DFT results

Calculations on HfTa$_3$Nb$_2$N$_6$ [P3m1, No. 156] with hybrid DFT (HSE06) yield a density of states within about 0.4 eV of the Fermi level of 0.146 states/eV per atom.